First-principles data

At the DFT (r2SCAN) level, N on C's site at the C core of the Frank partial of vacancy type in SiC (P63mc) (4H polytype, Burgers vector 1/4[0001], line along ⟨11-20⟩, fault plane (0001), lowest core structure found, one defect per 12.3 Å of line) (remark: this method missed its lab check in Si) shows a defect–dislocation binding energy at EF = EV + 0.57 eV, positive for attraction of 0.82 eV and a defect–dislocation binding energy at EF = EV + 1.74 eV, positive for attraction of 0.82 eV. According to DFT (r2SCAN), beryllium interstitial at the Lomer edge dislocation in cubic elemental silicon (Fd-3m, #227) (Burgers vector 1/2⟨110⟩, line along ⟨110⟩, glide plane (001), core structure: 5/7 ring, one defect per 15.4 Å of line) (remark: this method missed its lab check; may be much too strong, as the cell's other dislocations add to the shear; the clean core has a lower form, which was corrected for; the crystal between the cell's cores is strongly sheared) has a dislocation binding energy with the Fermi level at the middle of the band gap, positive if attractive, defect charge +1 in the bulk and 0 at the dislocation core of 0.89 eV, a segregation energy to the dislocation for charge state +2, sign chosen so that positive means attraction of 0.61 eV, a segregation energy to the dislocation for charge state +1, sign chosen so that positive means attraction of 0.59 eV and a segregation energy to the dislocation for charge state 0, sign chosen so that positive means attraction of 1.05 eV.